HSE06 on r2SCAN geometries gives an O atom (bonded to 2 In and 2 Ga; to 2 In and 1 Ga without the defect; 3.47 Å from the defect) at interstitial H (charge -1; as a hydroxyl; nearest metals Ga at 2.3 Å, Ga at 2.6 Å, Ga at 2.7 Å, In at 2.8 Å and Ga at 3.1 Å) in amorphous In-Ga oxide (In:Ga = 1:2) (remark: such values missed their lab check; a learned potential made the glass; metals trap two of the electrons, and in HSE06 such forms are almost never as stable as charge +1; includes a lasting rearrangement of the glass) an oxygen-17 quadrupolar coupling C_Q of -2.64 MHz.
ωB97M-V/SMD//B3LYP-D4 with no outer waters predicts that aqueous [Pt(OH)4]²⁻ (square planar, singlet) has a Wiberg index W_Pt–OH of 0.42.
r2SCAN meta-GGA gives chlorine substituting for oxygen in amorphous indium gallium zinc oxide (In:Ga:Zn = 10:1:1) (on O site, pre-defect bond distances to Ga/In/In = 1.84/2.04/2.14 Å) (remark: a learned potential made the glass; not checked against measurements; one site in one model; the ion has left its site, so it's more like an interstitial near a neutral vacancy; includes a lasting rearrangement of the glass; in a larger cell the conduction band may take its electrons) an E_CBM - E(+/-) of -0.73 eV.
transition-state theory on CCSD(T)//ωB97M-V gives the gas-phase reaction Ir(acac)(chd) + H2 → IrH(chd) + Hacac (acac: acetylacetonato, chd: 1,3-cyclohexadiene) (remark: not checked against measurements; the saddle lies below the separated products; oxidative addition wasn't searched) a log10(k_obs/s⁻¹) under pseudo-first-order conditions, 100 Pa co-reactant, 200 °C of -9.2, a log10(k_obs/s⁻¹) under pseudo-first-order conditions, 100 Pa co-reactant, 300 °C of -6.9 and a log10(k_obs/s⁻¹) under pseudo-first-order conditions, 100 Pa co-reactant, 400 °C of -5.3.
r2SCAN+rVV10 predicts that the reaction B-N + H2 → B-H + H-N of one molecule with one B-N bond in SiBCN glass (H atomic fraction 8%, model stoichiometry Si28B24N54C8H10) (at one 1.49 Å bond picked as typical, with the attacked B bonded to 2 N and 1 C, and the leaving N to 1 B and 2 Si at angles of 104° and 129° to the bond, at the transition state) (remark: the glass is a bond-switching model; other bonds change too) has a net Bader charge of the boron atom under attack of 2.11 e, a Bader charge on the leaving N atom of -2.04 e, a partial charge (Bader) on the attacking H of the molecule of -0.46 e and a net Bader charge on the transferring H of 0.29 e.
ωB97M-V//ωB97X-D3(BJ) predicts that Cl atom loss from gas-phase WCl5(C2H4)⁻ to give WCl4(C2H4)⁻ (remark: not checked against measurements) has a 0 K dissociation energy of 2.81 eV.
CCSD(T) with measured sublimation enthalpies and rev-vdW-DF2's formation energy of the solid gives the reaction Ni(dmap)2(g) + SiH3N(CH3)2(g) → NiSi(s) + 2 CH3N(CH3)CH2C(CH3)O(g) + CH3NCH2(g) + 3 H2(g) (dmap: 1-dimethylamino-2-propoxide) a ΔHr at 298 K of 1.52 eV.
rev-vdW-DF2//r2SCAN+rVV10 predicts that the reaction TiCl4 → TiCl3* + Cl* (dissociative adsorption) on clean (0001) surface of Ru (A = 1.01 nm² per surface cell) (remark: not checked against measurements) has an E_ads before reaction (negative = bound) of -2.96 eV.
HSE06 hybrid DFT predicts that a near-interface O vacancy in Al2O3/4H-SiC(0001) (Al2O3/4H-SiC interface #1 (Si-face, (0001)), 4.8 Å on the amorphous Al2O3 side, bonded to 4 Al) (remark: one site in one model; a metastable level; a lower structure may be missing; this method missed its lab check) has an ε(+2/+1) − E_VBM, 4H-SiC of 1.83 eV, a (+2/+1) level below EC of 4H-SiC of 1.31 eV, a (+2/+1) charge transition level above the a-Al2O3 VBM of 3.89 eV and a conduction band minimum of amorphous Al2O3 minus the (+2/+1) charge transition level of 1.55 eV.
r2SCAN+rVV10//rev-vdW-DF2 gives the reaction Al(CH3CH(CH2)CH3)2(CH3O)* → Al(CH3CH(CH2)CH3)(CH3O)* + CH3CH(CH2)CH3* on Al-terminated Al3Ta(110) (remark: the same calculation in rev-vdW-DF2 missed its lab check; the path may not begin at the reactant's pose; the top lies below the separated reactants or products) a transition-state energy relative to the gas-phase reactant of -2.42 eV.
r2SCAN+rVV10 gives the reaction AsH3(g) + Cl* → AsH2* + HCl(g) (exchange with a surface group; the two bonds swap partners) at a surface Si atom on Cl-covered Si(111) (1.15 nm² cell) (remark: its k-points omit Γ, so the gap may be too wide) an E_LUMO − E_vac of the slab after reaction, with any gaseous byproduct removed of -4.65 eV.
HSE06 hybrid DFT predicts that interstitial Co in alpha-Al2O3 (R-3c) (net spin 0 μB at charge +3 and 1 μB at charge +2, in a metastable form at charge +2) (remark: such barriers missed their lab check, and real ones can be far lower) has a classical hole trapping barrier from configuration-coordinate potential energy curves, defect charge +2 before capture of 0.09 eV and a Marcus hole-capture barrier, q = +2 of 0.07 eV.
rev-vdW-DF2 predicts that Si-terminated MnP-type RhSi(011) with an adlayer of CH3O (axes b < a < c) (in-plane cell area 1.58 nm²) (remark: the surface itself rearranges; may be far too high, as forms that rebuild the surface were set aside) has an eΦ at an adsorbate coverage of 10.7 per nm² of 3.12 eV, an average QTAIM (Bader) charge per adsorbate at 10.7 nm⁻² of -0.79 e, an eΦ at an adsorbate coverage of 11.4 per nm² of 3.19 eV, an average QTAIM (Bader) charge per adsorbate at 11.4 nm⁻² of -0.79 e, an eΦ at an adsorbate coverage of 12.0 per nm² of 2.97 eV and an average QTAIM (Bader) charge per adsorbate at 12.0 nm⁻² of -0.79 e.
rev-vdW-DF2//r2SCAN+rVV10 gives the reaction O-H* + AlMe3 → O-AlMe2* + CH4 (AlMe3 = trimethylaluminium) on amorphous SiO2 with 4.1 OH per nm² (1.45 nm² cell) (remark: not checked against measurements; one patch of a glass that a learned potential made; the slab has a lower form) an E(adsorbed products) − E(separated reactants) of -2.53 eV, an energy of the separated products relative to the separated reactants of -2.33 eV and an E_des of the gaseous product of 0.20 eV.
r2SCAN meta-GGA gives cleavage on the (100) plane of TaN (Fm-3m) (cut between atomic planes 2.20 Å apart, with Ta and N outermost on both sides) (remark: in r2SCAN the structure is unstable, or nearly so, even before it's strained) a number of broken bonds per unit area of 20.7 per nm² and a longitudinal modulus along the plane normal of 771 GPa.
r2SCAN meta-GGA predicts that an O atom (bonded to 3 In; 2.91 Å from the defect) at interstitial H (charge -1; as H on metal; nearest metals In at 1.8 Å, Ga at 1.9 Å, Ga at 2.5 Å, Ga at 2.8 Å and In at 3.8 Å) in melt-quenched amorphous InGaZnO4 (quench rate 3 K/ps) (remark: such values missed their lab check; a learned potential made the glass; usually not the lowest form at this charge; includes a lasting rearrangement of the glass; the sign means little, as η is near 1) has an oxygen-17 quadrupolar coupling C_Q of 4.24 MHz and an electric field gradient asymmetry parameter of 0.95.
PBEsol on r2SCAN geometries gives vacancy-assisted magnesium migration in cubic RuAl (No. 221) (substituting for Ru, as a complex with a vacant Ru site) (remark: not checked against measurements; an upper bound; activation energies built on it missed their lab check) a migration energy for three-dimensional diffusion of 2.40 eV and an energy of the highest solute–vacancy exchange transition state above the lowest-energy solute–vacancy pair of 1.61 eV.
ωB97M-V//ωB97X-D3(BJ) predicts that the gas-phase dissociative electron attachment e⁻ + AlCpH → AlH⁻ + Cp (remark: not checked against measurements) has an Eth (thermochemical, 0 K) of 1.97 eV.
r2SCAN+rVV10//rev-vdW-DF2 predicts that the reaction Ni(CO)* → Ni* + CO* on Ni-terminated δ-Ni2Si(100) (axes b < a < c) (remark: the same calculation in rev-vdW-DF2 missed its lab check) has a forward activation barrier from the adsorbed reactant of 0.45 eV.
LAK on r2SCAN geometries predicts that an In atom (with a share of the trapped electrons; neighbours O at 2.15, 2.16, 2.16, 2.27 and 2.52 Å; nearest metal In at 3.09 Å; 1.73 Å from the defect) at an O vacancy (charge 0; the missing O was bonded to 3 In and 1 Zn; nearest metals In at 1.7 Å, In at 2.1 Å, Zn at 2.4 Å, In at 2.7 Å and Zn at 3.1 Å) in In-Ga-Zn oxide (amorphous, 4:2:3 metal atomic ratio) (remark: such values missed their lab check, which had only other elements; a learned potential made the glass; it may ionize in a larger cell) has a quadrupole coupling constant C_Q of ¹¹⁵In of 109 MHz and an electric field gradient asymmetry parameter of 0.85.
r2SCAN with HSE06 band edges + a polaron self-interaction correction gives substitutional strontium on the indium site (Sr_In) in bixbyite In2O3 (substitutional site 8a, coordination number 6 with O ligands, mean bond length at the site 2.18 Å) (remark: such peaks were too low in GaN; this method missed its lab check on levels) a free-to-bound emission peak (radiative electron capture, initial q = 0) of 0.81 eV.
DFT (PBEsol) predicts that substitutional yttrium on the indium site (Y_In) in InAs (electrically neutral) (remark: the host's gap nearly or wholly closes in this functional) has a stretching force constant between yttrium and each of its 4 nearest arsenic atoms of 5.8 eV/Å².
r2SCAN meta-GGA gives t-HfO2:In (P42/nmc) with 12.5% In on the cation sublattice and 3.12% charge-compensating V_O on the O sublattice (σ = 0, single SQS configuration, Hf28In4O62) (remark: not checked against measurements; the tetragonal cell is distorted, and is tetragonal only on average) a calculated bandgap energy (counting any defect levels) of 4.13 eV.
DFT-LDA predicts that polar orthorhombic (Pca21) HfO2 with Zr on 25% of the cation sites, with the dopants filling adjacent cation planes in turn, normal to the polar phase's c axis (stress-free, Hf24Zr8O64 cell) (remark: not checked against measurements) has a Hill bulk modulus, BH of 236 GPa and an arithmetic mean of the Voigt and Reuss shear moduli of 118 GPa.